First-principles data

Q: What does PET-OMat-S (machine-learned potential) give for Cd3HgTe4 (R3m)?
A: The lowest optical phonon at the zone centre (negative if imaginary) is 20.08 cm⁻¹.

Q: What does WC give for tetragonal Al4PtPd (No. 123) (remark: doubtful: it includes the strain energy of another functional's geometry)?
A: The energy of mixing from PdAl2 and PtAl2 in the Fm-3m structure is 2.123 meV/atom.

Q: What does PET-OMat-S (machine-learned potential) give for trigonal V3WN4 (No. 156)?
A: The volume is 11.2 Å³ per atom.

Q: What does hybrid DFT (HSE06) give for hexagonal ZnHf4C2S (No. 187)?
A: The density of states within about 0.2 eV of the Fermi level is 0.330 states/eV per atom.

Task: estimate the PET-OMat-S (machine-learned potential) result for orthorhombic ordered Sn0.125Ge0.25Si0.625 (No. 25) (-2.4% equibiaxial strain in (100)).
Answer: volume 22.1 Å³ per atom

Q: What does PET-OMAD-S (machine-learned potential) give for cubic Nb3Ti (No. 225) (remark: without LO-TO splitting)?
A: The top optical phonon is 223 cm⁻¹.

Q: What does PET-MAD-S 1.6 (machine-learned potential) give for orthorhombic ordered Ge0.5Si0.5O2 (No. 47)?
A: The volume is 8.6 Å³ per atom.

Q: What does DFT-PBEsol give for rhombohedral Na3K3Sb2AsH3 (No. 146)?
A: The hole mass (harmonic mean over directions) is 0.728 m_e, the shear modulus (Hill average) is 7.08 GPa, the Young's modulus (Hill average) is 18.44 GPa, the highest zone-centre vibration of the computed cell is 1896 cm⁻¹, the energy of mixing from KNaSbH and KNaAsH in the P3m1 structure is 1.990 meV/atom and the Poisson's ratio (Hill average) is 0.303.

Task: estimate the hybrid DFT (HSE06) result for BaPtSb2 (P2/m).
Answer: elastic Debye temperature 188.4 K

Q: What does DFT (r2SCAN) give for 1T-MnSe2 ((0001)-plane biaxial strain: +2.25%, cell clamped out of plane)?
A: The theoretical band gap is 0.00 eV.

Q: What does DFT-PBEsol give for tetragonal MgHg2BeTe4 (No. 82) (remark: without LO-TO splitting)?
A: The top optical phonon is 437 cm⁻¹.

Task: estimate the hybrid DFT (HSE06) result for Ca2Ti2SnSiO10 (C2) (+2.25% biaxial strain in the (010) plane).
Answer: theoretical smallest direct gap 4.431 eV, energy relative to the unstrained cell 7.250 meV/atom and mean in-plane stress, positive in tension 3.993 GPa